Simulation summary

crystal & system & theory & quadrupole coupling eQVzz/h of ²⁷Al [MHz] & field-gradient asymmetry η & net spin on the atom (in its Voronoi cell) [electrons] & net s spin on the atom (in its PAW sphere) [electrons] & net p spin on the atom (in its PAW sphere) [electrons] & net d spin on the atom (in its PAW sphere) [electrons] \\
\hline
aluminum nitride (AlN) & substitutional Hf on the Al site paired with substitutional Zr on the Al site, charge +1, spin 1/2, about C1 symmetry, nucleus: Al with 4 N at 1.86 to 1.90 Å, 3.15 Å from the atom with the most spin & HSE06 & -4.00 & 0.15 & 0.004 & 0.001 & 0.001 & 0.001 \\